Simulation summary

DFT (PBEsol) gives Ag substituting for Ni at the Σ5 (310)[001] symmetric tilt grain boundary in NiAl with the CsCl structure (one segregated atom for every 0.78 nm² of boundary) (remark: not checked against measurements) a segregation energy from a substitutional site in bulk NiAl (negative if bound) (most stable site) of -0.73 eV.